Simulation summary

orthorhombic Zr2Zn3Al3 (#47), scandium-for-zirconium substitution, site fraction 1/8 | MACE-MPA-0 (machine-learned potential) | substitutional energy: 0.27 eV